{"formula": "cubic diamond (C)", "case": "Mo_{C} center, charge 0, spin 1, about Td symmetry, nucleus: C with 4 C at 1.52 to 1.55 Å, 3.93 Å from the atom with the most spin, mean of 12 alike", "xc": "PBEsol on HSE06 geometries", "¹³C Fermi contact term a [MHz]": 1.46, "b(¹³C) (where A∥ = a + 2b) [MHz]": 0.45, "Voronoi spin population of the atom [electrons]": 0.004}
{"formula": "4H-SiC", "case": "(Al_{Si} + F_{i}) complex, 4H polytype, charge -1, spin 1/2, on the hexagonal site of Si, about C1 symmetry, nucleus: C with 3 Si at 1.85 to 1.87 Å and 1 Al at 1.94 Å, 3.4 Å from the atom with the most spin", "xc": "PBEsol on HSE06 geometries", "remark": "this charge is never the stable one", "¹³C Fermi contact term a [MHz]": 9.00, "b(¹³C) (where A∥ = a + 2b) [MHz]": 4.12, "Voronoi spin population of the atom [electrons]": 0.038}